At the r2SCAN+rVV10 level, a surface Pt atom (bonded to H and 9 Pt, and to Si of the adsorbate; 0.2 Å above the adsorbate-free surface's top heavy atom) beside reacted SiH(NMe2)3 (split into C6H18N3Si (on Pt) and H (on Pt)) on adsorbate-free Pt (111) facet (at a coverage of 0.94/nm²) (remark: other products may be lower) shows a Pt-H bond distance of 1.87 Å, a shortest Pt–Pt bond length of 2.78 Å, a max. Pt-Pt bond distance of 2.93 Å and an interatomic distance of the Pt-Si bond (substrate to adsorbate) of 2.28 Å.